Calculated properties

[PET-OMat-S (machine-learned potential)] ordered Ga0.4Al0.6N in No. 12: polycrystalline shear modulus in the Voigt-Reuss-Hill approximation = 167.5 GPa, E_VRH = 405.2 GPa, Poisson's ratio (Voigt–Reuss–Hill average) = 0.209, isotropic aggregate V_P = 9.190 km/s, v_t (polycrystal) = 5.573 km/s, Θ_D (elastic) = 883.4 K
[DFT-PBEsol] NiCdRbCsF6 in No. 216 (remark: not the ground state): polycrystalline shear modulus in the Voigt-Reuss-Hill approximation = 32.56 GPa, E_VRH = 84.92 GPa, maximum phonon frequency at Γ (simulation cell) = 466.4 cm^-1, maximum atom-resolved spin moment = 1.667 μB, energy relative to the composition-weighted average of Rb2CdNiF6 and Cs2CdNiF6 in their Fm-3m forms = 2.135 meV per atom, Poisson's ratio (Voigt–Reuss–Hill average) = 0.304
[PET-OMat-S (machine-learned potential)] Ga5NiSc6 in No. 65: polycrystalline shear modulus in the Voigt-Reuss-Hill approximation = 32.91 GPa, E_VRH = 86.78 GPa, Poisson's ratio (Voigt–Reuss–Hill average) = 0.318, isotropic aggregate V_P = 4.930 km/s, v_t (polycrystal) = 2.546 km/s, Θ_D (elastic) = 321.1 K
[PET-OMat-S (machine-learned potential)] Pd7ZrAs2 in No. 139: polycrystalline shear modulus in the Voigt-Reuss-Hill approximation = 37.97 GPa, E_VRH = 104.3 GPa, elastic constant C11 = 179.2 GPa, elastic constant C12 = 112.4 GPa, elastic constant C13 = 124.8 GPa, elastic constant C33 = 161.6 GPa
[PET-OMAD-S+D3(BJ) (machine-learned potential)] Al2InB2As5 in No. 160: polycrystalline shear modulus in the Voigt-Reuss-Hill approximation = 38.97 GPa, E_VRH = 100.7 GPa, elastic constant C11 = 121.7 GPa, elastic constant C12 = 50.00 GPa, elastic constant C13 = 50.29 GPa, elastic constant C33 = 196.5 GPa
[MACE-MPA-0 (machine-learned potential)] Sr2AlGeP in P21/m: polycrystalline shear modulus in the Voigt-Reuss-Hill approximation = 18.33 GPa, E_VRH = 47.00 GPa, Poisson's ratio (Voigt–Reuss–Hill average) = 0.282, isotropic aggregate V_P = 4.147 km/s, v_t (polycrystal) = 2.286 km/s, Θ_D (elastic) = 247.0 K
[MEAM (force field)] NiV8 in No. 139: polycrystalline shear modulus in the Voigt-Reuss-Hill approximation = 63.82 GPa, E_VRH = 170.2 GPa, elastic constant C11 = 241.1 GPa, elastic constant C12 = 145.9 GPa, elastic constant C13 = 125.9 GPa, elastic constant C33 = 253.5 GPa
[MACE-MPA-0 (machine-learned potential)] AlPdPtMg in No. 216: polycrystalline shear modulus in the Voigt-Reuss-Hill approximation = 34.69 GPa, E_VRH = 95.96 GPa, elastic constant C11 = 150.7 GPa, elastic constant C12 = 130.0 GPa, elastic constant C44 = 73.20 GPa, Poisson's ratio (Voigt–Reuss–Hill average) = 0.383
[r²SCAN+D3(BJ)] SeS3 in No. 1: polycrystalline shear modulus in the Voigt-Reuss-Hill approximation = 8.70 GPa, E_VRH = 21.75 GPa, alloy formation energy referenced to the C2/c phases of selenium and sulfur = 17.79 meV per atom, Poisson's ratio (Voigt–Reuss–Hill average) = 0.250
[EAM (force field)] Co2Pd4Ni5 in C2/m: polycrystalline shear modulus in the Voigt-Reuss-Hill approximation = 50.45 GPa, E_VRH = 136.8 GPa, Poisson's ratio (Voigt–Reuss–Hill average) = 0.356, isotropic aggregate V_P = 4.741 km/s, v_t (polycrystal) = 2.242 km/s, Θ_D (elastic) = 322.9 K
[DFT-r2SCAN] ordered ZrSe1.75S0.25 in No. 160: polycrystalline shear modulus in the Voigt-Reuss-Hill approximation = 25.93 GPa, E_VRH = 63.90 GPa, energy relative to the composition-weighted average of ZrS2 and ZrSe2 in their Fd-3m forms = 0.583 meV per atom, Poisson's ratio (Voigt–Reuss–Hill average) = 0.232, isotropic aggregate V_P = 3.857 km/s, v_t (polycrystal) = 2.278 km/s
[EAM (force field)] TiTaAl in P63/mmc: polycrystalline shear modulus in the Voigt-Reuss-Hill approximation = 26.53 GPa, E_VRH = 73.82 GPa, elastic constant C11 = 157.9 GPa, elastic constant C12 = 94.28 GPa, elastic constant C13 = 70.59 GPa, elastic constant C33 = 236.8 GPa
[PET-OMat-S (machine-learned potential)] Mg3PdZn in C2/m: polycrystalline shear modulus in the Voigt-Reuss-Hill approximation = 22.38 GPa, E_VRH = 59.34 GPa, Poisson's ratio (Voigt–Reuss–Hill average) = 0.326, isotropic aggregate V_P = 4.382 km/s, v_t (polycrystal) = 2.227 km/s, Θ_D (elastic) = 283.5 K
[PET-OMat-S (machine-learned potential)] AgAu7CuSn2 in Cm: polycrystalline shear modulus in the Voigt-Reuss-Hill approximation = 15.03 GPa, E_VRH = 42.78 GPa, maximum phonon frequency at Γ (simulation cell) = 167.9 cm^-1, Poisson's ratio (Voigt–Reuss–Hill average) = 0.423, isotropic aggregate V_P = 2.836 km/s, v_t (polycrystal) = 1.036 km/s
[rVV10] Tl2LaRbBr6 in No. 146 (remark: doubtful: it relaxed to a cell whose proportions differ from the given one's by over 8%): polycrystalline shear modulus in the Voigt-Reuss-Hill approximation = 2.36 GPa, E_VRH = 6.64 GPa, elastic constant C11 = 24.36 GPa, elastic constant C12 = 19.39 GPa
[MACE-MPA-0 (machine-learned potential)] FeLa2Ge4 in No. 38: polycrystalline shear modulus in the Voigt-Reuss-Hill approximation = 39.90 GPa, E_VRH = 100.1 GPa, Poisson's ratio (Voigt–Reuss–Hill average) = 0.254, isotropic aggregate V_P = 4.252 km/s, v_t (polycrystal) = 2.441 km/s, Θ_D (elastic) = 287.6 K
[PET-OMat-S (machine-learned potential)] Hf2MnRh in P4/mmm: polycrystalline shear modulus in the Voigt-Reuss-Hill approximation = 75.18 GPa, E_VRH = 196.9 GPa, elastic constant C11 = 288.4 GPa, elastic constant C12 = 114.7 GPa, elastic constant C13 = 108.7 GPa, elastic constant C33 = 312.3 GPa
[SevenNet-0 (machine-learned potential)] CuLi5O4 in No. 2: polycrystalline shear modulus in the Voigt-Reuss-Hill approximation = 35.05 GPa, E_VRH = 87.99 GPa, Poisson's ratio (Voigt–Reuss–Hill average) = 0.255, isotropic aggregate V_P = 6.082 km/s, v_t (polycrystal) = 3.487 km/s, Θ_D (elastic) = 547.5 K
[PET-OMat-S (machine-learned potential)] SnNiBa in No. 198: polycrystalline shear modulus in the Voigt-Reuss-Hill approximation = 13.20 GPa, E_VRH = 35.95 GPa, elastic constant C11 = 61.16 GPa, elastic constant C12 = 34.53 GPa, elastic constant C44 = 13.12 GPa, Poisson's ratio (Voigt–Reuss–Hill average) = 0.362
[DFT-PBEsol] CaB2SiO6 in No. 148: polycrystalline shear modulus in the Voigt-Reuss-Hill approximation = 79.69 GPa, E_VRH = 202.8 GPa, elastic constant C11 = 376.5 GPa, elastic constant C12 = 94.22 GPa
[DFT-PBEsol] PtZrSnSTe4Se in No. 8: polycrystalline shear modulus in the Voigt-Reuss-Hill approximation = 19.52 GPa, E_VRH = 49.72 GPa, maximum phonon frequency at Γ (simulation cell) = 370.4 cm^-1, Poisson's ratio (Voigt–Reuss–Hill average) = 0.274, isotropic aggregate V_P = 2.928 km/s, v_t (polycrystal) = 1.635 km/s
[PET-OMat-S (machine-learned potential)] Ta2Hf2CN3 in No. 164: polycrystalline shear modulus in the Voigt-Reuss-Hill approximation = 142.6 GPa, E_VRH = 365.9 GPa, elastic constant C11 = 508.7 GPa, elastic constant C12 = 168.7 GPa, elastic constant C13 = 168.0 GPa, elastic constant C33 = 501.3 GPa
[DFT-r2SCAN] ordered Zn0.5Mg0.25Cd0.25S0.75Se0.25 in No. 6: polycrystalline shear modulus in the Voigt-Reuss-Hill approximation = 24.65 GPa, E_VRH = 65.75 GPa, maximum phonon frequency at Γ (simulation cell) = 361.7 cm^-1, energy relative to the composition-weighted average of Zn2Cd2S3Se and Zn2Mg2S3Se in their Pmm2 forms = -0.101 meV per atom, Poisson's ratio (Voigt–Reuss–Hill average) = 0.333, isotropic aggregate V_P = 4.904 km/s
[SevenNet-0 (machine-learned potential)] Al3NiMn2 in No. 123: polycrystalline shear modulus in the Voigt-Reuss-Hill approximation = 49.69 GPa, E_VRH = 133.6 GPa, elastic constant C11 = 218.8 GPa, elastic constant C12 = 99.89 GPa, elastic constant C13 = 132.6 GPa, elastic constant C33 = 144.8 GPa
[DFT-PBEsol] RuIr5Ta2Si4 in No. 139: polycrystalline shear modulus in the Voigt-Reuss-Hill approximation = 132.6 GPa, E_VRH = 345.1 GPa, maximum phonon frequency at Γ (simulation cell) = 442.1 cm^-1, energy relative to the composition-weighted average of TaRu3Si2 and TaIr3Si2 in their P4/mmm forms = -66.91 meV per atom, Poisson's ratio (Voigt–Reuss–Hill average) = 0.301, isotropic aggregate V_P = 5.474 km/s
[PET-MAD-S 1.6 (machine-learned potential)] Mo3W4C7 in No. 187: polycrystalline shear modulus in the Voigt-Reuss-Hill approximation = 200.9 GPa, E_VRH = 495.2 GPa, elastic constant C11 = 556.1 GPa, elastic constant C12 = 161.3 GPa, elastic constant C13 = 162.6 GPa, elastic constant C33 = 709.5 GPa
[MACE-MPA-0 (machine-learned potential)] RhCsSe2 in No. 160: polycrystalline shear modulus in the Voigt-Reuss-Hill approximation = 24.19 GPa, E_VRH = 62.81 GPa, elastic constant C11 = 89.06 GPa, elastic constant C12 = 36.08 GPa, elastic constant C13 = 30.65 GPa, elastic constant C33 = 94.01 GPa
[PET-OMat-S (machine-learned potential)] Mg5Hf3 in P4/mmm: polycrystalline shear modulus in the Voigt-Reuss-Hill approximation = 28.10 GPa, E_VRH = 71.58 GPa, elastic constant C11 = 118.6 GPa, elastic constant C12 = 20.77 GPa, elastic constant C13 = 36.15 GPa, elastic constant C33 = 63.83 GPa
[DFT-r2SCAN] ordered BeSiAs0.5P1.5 in No. 6: polycrystalline shear modulus in the Voigt-Reuss-Hill approximation = 70.19 GPa, E_VRH = 168.3 GPa, energy relative to the composition-weighted average of BeSiP2 and BeSiAs2 in their Pmn21 forms = 6.758 meV per atom, Poisson's ratio (Voigt–Reuss–Hill average) = 0.199, isotropic aggregate V_P = 8.003 km/s, v_t (polycrystal) = 4.907 km/s
[DFT-PBEsol] Ag2GeTe3 in Cmc21: polycrystalline shear modulus in the Voigt-Reuss-Hill approximation = 14.38 GPa, E_VRH = 39.18 GPa, Poisson's ratio (Voigt–Reuss–Hill average) = 0.362, isotropic aggregate V_P = 3.298 km/s, v_t (polycrystal) = 1.532 km/s, Θ_D (elastic) = 164.7 K
[DFT-r2SCAN] Ag3Rb2CsAs2 in No. 166: polycrystalline shear modulus in the Voigt-Reuss-Hill approximation = 11.14 GPa, E_VRH = 28.86 GPa, elastic constant C11 = 37.41 GPa, elastic constant C12 = 12.69 GPa, elastic constant C13 = 17.67 GPa, elastic constant C33 = 42.27 GPa
[DFT-PBEsol] B5N2P2As in No. 119: polycrystalline shear modulus in the Voigt-Reuss-Hill approximation = 180.2 GPa, E_VRH = 418.2 GPa, elastic constant C11 = 454.7 GPa, elastic constant C12 = 40.52 GPa, elastic constant C13 = 106.7 GPa